Calculated properties

B_Si at the a-Ti0.50(Si,Ge)0.50/Si0.5Ge0.5 contact (sample 13, plane 1, site 1, neighbours: 2 Ge, 2 Si) by r2SCAN → volume added by the dopant -11.2 Å³, energy left once the dopant is taken out 0.00011 eV, volume change left once the dopant is taken out, in size 0.26 Å³
BF + H3CH2Si–OH insertion reaction by CCSD(T) at the basis limit → insertion barrier 33.13 kJ/mol, reaction energy -218.28 kJ/mol
oxygen adsorbed on a single atomic layer of silver on gold (111) subjected to +2% strain by r²SCAN (our DFT code, four layers) → O adsorption energy at 1/4 ML -0.67 eV
HF attack at the F2Si site of the fluorine-terminated Si2O2 ring by MP2 (PySCF) → barrier 0.487 eV
a (10-11) grain boundary in Ru with O in hole 1 by LDA (CP2K, on a learned potential's structure, grid ry: 600, mesh ang: 28, transmission mesh ang: 130) → specific resistance 0.796 fΩ m²
Rh Σ3(111) GB with interstitial S at site 1 by LDA (VASP, on a learned potential's structure, mesh ang: 32) → segregation energy per defect -0.35 eV
K migration along Si³⁺-O-Si⁴⁺ at the Si(111)/SiO2 interface under -2.4% strain (model A, across site 8, Si-O-Si angle 133°) by HSE06 (CP2K, on relaxed structures, arrangements: 3, test path: True) → migration barrier 0.0800 eV
O2 on Nb(110) with 3/8 ML of preadsorbed O away from the pair by r²SCAN (VASP) → O2 dissociation barrier 0.00 eV, O2 dissociative adsorption energy -9.85 eV, work function before O2 arrives 4.48 eV
SiH2 + H3C–SiH3 insertion reaction by CCSD(T) at the basis limit → insertion barrier 48.15 kJ/mol, reaction energy -220.13 kJ/mol, singlet-triplet gap of the attacker 92.14 kJ/mol
P hopping along O-Si⁴⁺-O in amorphous SiO2 with an oxygen vacancy (around 113: Si-O-Si 148° and 147°) by HSE06 (VASP, on relaxed structures, force limit: 0.015) → formation energy relative to the atom in crystalline Si 3.21 eV
P dopant occupying Si site 3 in the film of an a-Ti0.50(Si,Ge)0.50-on-Si0.5Ge0.5 contact (coordination 3 Ti + 1 Ge + 2 Si, sample 17) by HSE06 with spin–orbit coupling → segregation energy from the bulk -1.07 eV, shift of the electron barrier 0.004 eV
Σ11(113) grain boundary in cobalt with phosphorus replacing the host atom at the small-volume site by r²SCAN (VASP, cutoff ev: 450, mesh ang: 32) → segregation energy per defect -0.22 eV